compound & system & theory & result \\
\hline
the transition state of the gas-phase reaction MoH2Cp2 + SiF(OSiH3)3 → MoH2CpF + Si(OSiH3)3(cyclo[CHCHCHCHCH]) & singlet path; second reactant: a molecular model of a fluoride; surface modeled: silica & ωB97X-D3(BJ) & r_Mo–C (breaking bond) 2.19 angstrom; Mo–C Mayer BO (bond being broken) 2.51; r_Si–F (breaking bond) 1.80 angstrom; Si–F Mayer BO (bond being broken) 0.63; d(Mo–F) of the forming bond 2.55 angstrom; Mayer bond order between the bond-forming Mo and F atoms 0.16 \\
reactant complex of the gas-phase reaction MoH2Cp2 + Si(CH3)(OSiH3)3 → MoH2(CH3)Cp + Si(OSiH3)3(cyclo[CHCHCHCHCH]) & singlet; second reactant: a molecular model of a methyl; surface modeled: a low-k organosilicate & ωB97X-D3(BJ) & Mo–C distance (bond broken in the reaction) 2.22 angstrom; MBO of the Mo–C bond that breaks in the reaction 2.48; Si–C distance (bond broken in the reaction) 1.84 angstrom; MBO of the Si–C bond that breaks in the reaction 1.22; distance between the Mo and C atoms that become bonded in the reaction 4.25 angstrom; Mayer bond order of the Mo–C bond formed in the reaction 0.00 \\
gas-phase ligand exchange Mo(CH2CHCH2)Cp(CO)2 + Al(CH3)3 → Mo(CH3)Cp(CO)2 + Al(CH2CHCH2)(CH3)2 & - & ωB97X-D3(BJ) & length of the first reactant's molybdenum–carbon bond undergoing reaction 2.20 angstrom; Mo–C Mayer bond order in the first reactant (reacting bond) 1.98; Hirshfeld charge of Mo in the first reactant 0.38 e; bond distance d(Al–C) (reactant 2, reacting bond) 1.96 angstrom; MBO of the reacting Al–C bond in reactant 2 1.05; net atomic charge of Al in the second reactant from Hirshfeld analysis 0.59 e \\